Computed values

Within r²SCAN, rutile-phase GeO2 (space group P42/mnm) with 6.25% of the Ge atoms replaced by Sb (2.2×10²¹ cm⁻³) (periodic dopants in the neutral charge state, lattice vectors of the r2SCAN-relaxed undoped host, spin-orbit effects omitted) (remark: the same calculation in HSE06 missed its lab check) is found to have a band-filling shift of the absorption edge for as many electrons in the rigid bands of the dopant-free host of 1.869 eV, an optical effective mass of the undoped host in the rigid-band approximation at the same electron concentration of 0.557 m_0 and an unscreened plasma energy of the undoped host in the rigid-band approximation at the same electron concentration of 2.35 eV.
cubic ZnS (F-43m) with a 3.12% I fraction on the S sublattice (8.0×10²⁰ cm⁻³) (periodic dopants in the neutral charge state, lattice vectors of the r2SCAN-relaxed undoped host, spin-orbit effects omitted) was studied in TASK on r²SCAN geometries (remark: the same calculation in HSE06 missed its lab check), where its band-filling shift of the absorption edge for as many electrons in the rigid bands of the dopant-free host equals 0.983 eV, its optical effective mass of the undoped host in the rigid-band approximation at the same electron concentration equals 0.488 m_0 and its unscreened plasma energy of the undoped host in the rigid-band approximation at the same electron concentration equals 1.50 eV.
Within TASK on r²SCAN geometries, Ge (Fd-3m) substitutionally doped with 1.4×10²¹ cm⁻³ Mg (3.12 at.%) (periodic arrangement of neutral dopant atoms, undoped bulk r2SCAN cell dimensions, without spin-orbit coupling, E_CBM evaluated at L) (remark: the same calculation in HSE06 missed its lab check) is found to have a Moss–Burstein shift from rigid-band doping of the pure host to the same hole concentration of 1.384 eV, an optical effective mass of the undoped host at the same hole concentration in the rigid-band approximation of 0.341 m_0 and an unscreened plasma frequency ħω_p (rigid-band model of the undoped host, same hole density) of 3.32 eV.
Within TASK on r²SCAN geometries, F-43m ZnSe containing 3.4×10²⁰ cm⁻³ of P_Se defects (1.56% of Se sites) (periodic dopants in the neutral charge state, lattice vectors of the r2SCAN-relaxed undoped host, spin-orbit effects omitted) (remark: the same calculation in HSE06 missed its lab check) is found to have a doping-induced increase in optical bandgap of 0.093 eV, an optical (conductivity) effective mass of holes of 0.806 m_0 and a Drude plasma frequency of 0.767 eV.
Within HSE06 on r²SCAN geometries, MgZnO2 (Pmc21) with 6.25% of the Mg sites occupied by Nb (1.3×10²¹ cm⁻³) (ordered alloy phase, periodic dopants in the neutral charge state, undoped r2SCAN lattice vectors, spin-orbit effects omitted) (remark: this method missed its lab check) is found to have a band-filling shift of the absorption edge for as many electrons in the rigid bands of the dopant-free host of 1.117 eV, an optical effective mass of the undoped host in the rigid-band approximation at the same electron concentration of 0.488 m_0 and an unscreened plasma energy of the undoped host in the rigid-band approximation at the same electron concentration of 1.93 eV.
cubic ZnS (F-43m) with a 1.56% Br fraction on the S sublattice (4.0×10²⁰ cm⁻³) (periodic dopants in the neutral charge state, lattice vectors of the r2SCAN-relaxed undoped host, spin-orbit effects omitted) was studied in r²SCAN (remark: the same calculation in HSE06 missed its lab check), where its band-filling shift of the absorption edge for as many electrons in the rigid bands of the dopant-free host equals 0.794 eV, its optical effective mass of the undoped host in the rigid-band approximation at the same electron concentration equals 0.360 m_0 and its unscreened plasma energy of the undoped host in the rigid-band approximation at the same electron concentration equals 1.24 eV.
rutile-phase GeO2 (space group P42/mnm) with 3.12% of the O atoms replaced by F (2.2×10²¹ cm⁻³) (periodic dopants in the neutral charge state, lattice vectors of the r2SCAN-relaxed undoped host, spin-orbit effects omitted) was studied in TASK on r²SCAN geometries (remark: the same calculation in HSE06 missed its lab check), where its band-filling shift of the absorption edge for as many electrons in the rigid bands of the dopant-free host equals 1.802 eV, its optical effective mass of the undoped host in the rigid-band approximation at the same electron concentration equals 0.562 m_0 and its unscreened plasma energy of the undoped host in the rigid-band approximation at the same electron concentration equals 2.34 eV.
In:CdSe in the wurtzite (P6₃mc) phase at [In] = 1.1×10²¹ cm⁻³ (6.25% of the Cd sites) (ordered neutral dopants, r2SCAN+rVV10 lattice parameters of the pristine host, spin-orbit coupling neglected) was studied in TASK on r²SCAN geometries (remark: the same calculation in HSE06 missed its lab check), where its band-filling shift of the absorption edge for as many electrons in the rigid bands of the dopant-free host equals 1.403 eV, its optical effective mass of the undoped host in the rigid-band approximation at the same electron concentration equals 0.474 m_0 and its unscreened plasma energy of the undoped host in the rigid-band approximation at the same electron concentration equals 1.79 eV.
P-substituted beta-Ga2O3 (C2/m, Ga-site fraction 1.67%, dopant concentration 6.3×10²⁰ cm⁻³) (neutral dopant in a periodic supercell, site coordinated by 4 O, undoped r2SCAN lattice parameters, C_s site symmetry, without SOC) was studied in r²SCAN (remark: the same calculation in HSE06 missed its lab check), where its band-filling shift of the absorption edge for as many electrons in the rigid bands of the dopant-free host equals 1.222 eV, its optical effective mass of the undoped host in the rigid-band approximation at the same electron concentration equals 0.457 m_0 and its unscreened plasma energy of the undoped host in the rigid-band approximation at the same electron concentration equals 1.96 eV.
Ga-doped MgZnO2 (Pmc2₁) with 3.12% of the Zn sites replaced by Ga (6.6×10²⁰ cm⁻³) (ordered alloy phase, periodic dopants in the neutral charge state, undoped r2SCAN lattice vectors, spin-orbit effects omitted) was studied in LAK on r²SCAN geometries (remark: the same calculation in HSE06 missed its lab check), where its band-filling shift of the absorption edge for as many electrons in the rigid bands of the dopant-free host equals 0.746 eV, its optical effective mass of the undoped host in the rigid-band approximation at the same electron concentration equals 0.441 m_0 and its unscreened plasma energy of the undoped host in the rigid-band approximation at the same electron concentration equals 1.44 eV.
the F-43m phase of InAs with Ca-for-In substitution at 6.25% of the In positions (doping level 1.1×10²¹ cm⁻³) (ordered neutral dopants, r2SCAN+rVV10 lattice parameters of the pristine host, spin-orbit coupling neglected) was studied in r²SCAN (remark: the same calculation in HSE06 missed its lab check), where its Moss–Burstein shift from rigid-band doping of the pure host to the same hole concentration equals 0.555 eV, its optical effective mass of the undoped host at the same hole concentration in the rigid-band approximation equals 0.499 m_0 and its unscreened plasma frequency ħω_p (rigid-band model of the undoped host, same hole density) equals 1.75 eV.
Within TASK on r²SCAN geometries, Ge (Fd-3m) with Mg on 0.781% of the Ge sites (3.4×10²⁰ cm⁻³) (periodic array of neutral dopants, at the undoped r2SCAN lattice, no spin-orbit coupling, conduction band edge taken at L) (remark: the same calculation in HSE06 missed its lab check; the band is ill-defined at some k-points) is found to have a doping-induced increase in optical bandgap of 0.481 eV.
the F-43m phase of ZnTe with Al-for-Zn substitution at 6.25% of the Zn positions (doping level 1.1×10²¹ cm⁻³) (ordered neutral dopants, r2SCAN+rVV10 lattice parameters of the pristine host, spin-orbit coupling neglected) was studied in LAK on r²SCAN geometries (remark: the same calculation in HSE06 missed its lab check; the sampled k-points may miss some valleys), where its shift of the absorption edge to higher energy in the dopant-free host with the same number of extra electrons in jellium equals 0.624 eV, its m*_opt (undoped host + jellium, same electron concentration) equals 0.290 m_0 and its Drude plasma frequency of the pristine host with the same electron concentration and a uniform compensating background equals 2.30 eV.